Calculated properties

diffusion of the pair of substitutional Zn and a vacancy on Si sites along the (211) twin boundary in C11b MoSi2
functional: r2SCAN meta-GGA
remark: not checked against measurements; may be too low, as the bulk's cell is small
segregation energy from the same defect in bulk MoSi2 (negative if bound): -2.48 eV

diffusion of the interstitial N along the coincidence interface of tetragonal MoSi2(110) with Ta-terminated WC-type TaN(0001), 4:9 supercell match, relative rotation 0.1°, with the strain (2.8% and 2.5%) applied to TaN
functional: r2SCAN meta-GGA
remark: this method missed its lab check; an idealized interface
segregation energy from the same defect in bulk MoSi2 (negative if bound): -4.46 eV

diffusion of the Mo vacancy along the coincidence interface of tetragonal MoSi2(110) with Ti(0001), near-coincidence match 4:9, rotated through 0.1°, Ti layer strained in plane by 2.8% and 2.5%
functional: r2SCAN meta-GGA
remark: this method missed its lab check; an idealized interface; metastable, as the host can rebuild around the defect
segregation energy from the same defect in bulk MoSi2 (negative if bound): -2.59 eV

diffusion of the interstitial H along the coincidence interface of tetragonal MoSi2(110) with N-terminated TiN(111), 4:9 supercell match, relative rotation 0.1°, with the strain (0.9% and 0.6%) applied to TiN
functional: r2SCAN meta-GGA
remark: this method missed its lab check; an idealized interface
segregation energy from the same defect in bulk MoSi2 (negative if bound): -1.34 eV

diffusion of the Si vacancy along the coincidence interface of tetragonal MoSi2(110) with N-terminated wurtzite AlN(000-1), 4:9 supercell match, relative rotation 0.1°, with the strain (-2.8% and -3.1%) applied to AlN
functional: DFT (PBEsol)
remark: the same calculation in r2SCAN missed its lab check; an idealized interface
segregation energy from the same defect in bulk MoSi2 (negative if bound): -0.76 eV